Simulation summary

[rVV10] ZrPd₂Zn₃ (P4mm, #99): density of states N(E) averaged over approximately E_F ± 0.2 eV = 0.619 states/eV per atom
[PBEsol+SOC] MnSn₄ (Im3̄m, #229): density of states N(E) averaged over approximately E_F ± 0.2 eV = 0.540 states/eV per atom, largest on-site spin moment = 3.051 μB, highest atom-resolved orbital moment m_L in absolute value = 0.046 μB